Simulation summary

Task: estimate the ωB97X-D3(BJ) result for the reactant complex (RC) for the ligand-exchange reaction TiHCl$_{3}$ + BH$_{3}$ → TiH$_{2}$Cl$_{2}$ + BH$_{2}$Cl in the gas phase (singlet spin state).
Answer: H–B Mayer BO (additional inter-reactant bond) 0.67 and sum of Hirshfeld atomic charges Σq over the fragment from reactant 1 0.08 e